First-principles data

PBEsol+SOC predicts that a neutral U vacancy in UCaO4 in R-3m (24-atom cell) (remark: doubtful: the moment doesn't fit the electron count, so bands are partly filled on this k-mesh) has a net spin moment of the cell of 5.858 μB, a largest spin moment on one atom of 0.878 μB and a largest orbital moment on one atom, in size of 0.018 μB.

vdW-DF2 gives Fe substituting for Te (site 3 of 3) in alpha-As2Te3 in C2/m (1 in 18) a net spin moment of the cell of 2.001 μB and a largest spin moment on one atom of 2.109 μB.

GGA-PBEsol predicts that a neutral nitrogen monovacancy (VN) (site 2 of 4) in Si2GeN4 in P2_1/m (28-atom cell) (remark: doubtful) has a net spin moment of the cell of 0.333 μB and a largest spin moment on one atom of 0.071 μB.

TASK predicts that germanium-site tantalum (TaGe) in chalcopyrite zinc germanium arsenide in I-42d (1 in 8) has a net spin moment of the cell of 0.998 μB and a largest spin moment on one atom of 0.705 μB.

r2SCAN+D3(BJ) gives sulfur-site phosphorus (PS) (next to 3 Hg and 1 Zn) in Zn3HgS3Te in P3m1 (1 in 12) (remark: doubtful: the moment doesn't fit the electron count, so bands are partly filled on this k-mesh) a net spin moment of the cell of 0.556 μB and a largest spin moment on one atom of 0.063 μB.

r²SCAN gives rubidium-site calcium (CaRb) (next to 3 Cu, 4 K, 4 Rb and 3 Sb) in CuK2Rb3Sb2 in R-3m (1 in 12) (remark: doubtful: the moment doesn't fit the electron count, so bands are partly filled on this k-mesh) a net spin moment of the cell of 0.885 μB and a largest spin moment on one atom of 0.148 μB.

BEEF-vdW predicts that O substituting for F (next to 8 F, 1 La, 1 Na and 2 Sr) in NaSrLaF6 in P3 (16.7% O) has a net spin moment of the cell of 1 μB and a largest spin moment on one atom of 0.724 μB.

r2SCAN+rVV10 gives a neutral fluorine monovacancy (VF) in GaYF6 in Fm-3m (32-atom cell) a net spin moment of the cell of 1 μB and a largest spin moment on one atom of 0.153 μB.